* Sr3Hf2ZrO9 in P4/mmm, tetragonal, -1.5% biaxial strain parallel to (001): DFT-r2SCAN out-of-plane strain ε⊥ for the (001) orientation 0.693 %